bare Cu(100), surface Cu atom (bonded to 9 Cu, and to N of the adsorbate; 0.3 Å above the adsorbate-free surface's top heavy atom; one of 2 alike) beside intact adsorbed HfCp(NMe2)3, coverage 0.99 per nm² by r2SCAN ΔSCF on r2SCAN+rVV10 geometries (remark: its lab check passed, but had no case like this) -> Cu 2p3/2 binding energy (referenced to the Fermi level, calibrated to one measured line) 932.50 eV, XPS chemical shift of Cu 2p3/2 from the substrate component -0.30 eV, Cu 2p3/2 core-level shift excluding final-state screening, relative to the same line of the substrate -0.33 eV, screening component of the substrate-referenced copper 2p3/2 binding-energy shift 0.03 eV